Computed values

Task: estimate the vdW-DF-cx result for AgAuNi10 (C2/m) (remark: doubtful: it includes the strain energy of another functional's geometry).
Answer: energy of mixing from AuNi5 and AgNi5 in the Cmmm structure -2.201 meV/atom